[HSE06] Gd2Ti4O11 [No. 15]: calculated minimum direct band gap = 4.88 eV